Simulation summary

| Formula | Space group | Functional | Bulk modulus K [GPa] |
|---|---|---|---|
| BaSr2Zn3O6 | C2 | MACE-MPA-0 (machine-learned potential) | 82 |
| SrMg3La2 | P4/mmm | GGA-PBEsol | 30 |
| InSiO3 | P-31m | SevenNet-l3i5 (machine-learned potential) | 126 |
| Ag2GeS2Se | Cmc21 | PET-OMat-S (machine-learned potential) | 49 |